Simulation summary

Calculations on FeCo2B (space group Pnma) with PBEsol+DMFT yield a largest long-lived d-shell local moment in the paramagnetic state of 1.558 μB, a maximum instantaneous local moment of a d shell of 2.230 μB and a quasiparticle mass enhancement factor m*/m_b of 2.462. Calculations on Ga2CS (space group P-4m2) with AM05 (remark: doubtful: it includes the strain energy of another functional's geometry) yield an E_form of -0.13 eV atom⁻¹. With HSE06, we obtain for BaLaMnRuO6 (space group I-4) (remark: doubtful: it includes the strain energy of another functional's geometry) an E_form of -2.34 eV atom⁻¹. Calculations on Nb1 Pb1 S3 (space group Pm-3m) with r2SCAN+SOC yield a V/N of 22.6 Å3/atom. Calculations on Fe1 Hf2 N1 (space group P63/mmc) (in the unit cell of Hf2GaN) with HSE06 yield a DOS within ~0.2 eV of E_F of 0.380 states/eV per atom, a spin polarization near E_F of 38.88 % and a maximum spin magnetic moment on a single atom of 2.700 μB. With HSE06, we obtain for Br6 In2 Rb1 Y1 (space group R3) a calculated minimum direct band gap of 4.241 eV. With EAM (force field), we obtain for Ag1 Cu7 (space group P-6m2) a V/N of 12.6 Å3/atom. Calculations on W3CAs (space group Cmcm) with r2SCAN+SOC yield an E_form of 0.26 eV atom⁻¹. With PBEsol, we obtain for Ba1 Ca1 Ge1 S4 (space group P21/m) a hole effective mass m_h* harmonically averaged over directions of 0.635 m_e. Calculations on BaSrNb4O12 (space group P2/m) (+2.4% biaxial strain in the (100) plane) with PBEsol yield an energy difference ΔE with respect to the unstrained lattice of 8.245 meV atom⁻¹ and an avg. in-plane stress (+ = tension) of 4.208 GPa. With Tersoff (force field), we obtain for Ge4 Si1 (space group R-3m) a V/N of 22.1 Å3/atom. With r2SCAN, we obtain for Mo2 P3 (space group C2/m) a DOS within ~0.2 eV of E_F of 0.325 states/eV per atom. With optB88-vdW, we obtain for Fe2Rh5Si (space group Pbam) a DOS within ~0.4 eV of E_F of 0.966 states/eV per atom, a spin polarization near E_F of -8.48 % and a maximum spin magnetic moment on a single atom of 3.087 μB. With r2SCAN, we obtain for Bi2RuTiO6 (space group R-3m) (remark: doubtful: the gap is so narrow that the bands may be crossed or inverted) a calculated minimum direct band gap of 0.024 eV. With HSE06, we obtain for Hf1 Nb1 O6 Pb2 (space group Fm-3m) a calculated band gap E_g of 0.00 eV. With HSEsol, we obtain for Mn1 Ni7 (space group Fm-3m) (pressurized to 16 GPa) a DOS within ~0.2 eV of E_F of 0.404 states/eV per atom, a spin polarization near E_F of -48.38 % and a maximum spin magnetic moment on a single atom of 3.752 μB.